Simulation summary

## AsClF6 in P1
rev-vdW-DF2 results
density: 2.74 g/cm3

## LiYPtPb in F-43m
GGA-PBE results
density: 10.31 g/cm3
energy above the convex hull of competing phases: 32 meV per atom
cohesive energy E_c: 4.31 eV per atom
DOS(E_F): 0.006 per eV per atom

## Hg3AsSe4I in P63mc
r²SCAN+D4 results
density: 7.03 g/cm3
energy above the convex hull of competing phases: -8 meV per atom

## YMn2ReO6 in P21
r²SCAN results
density: 7.01 g/cm3
cohesive energy E_c: 5.85 eV per atom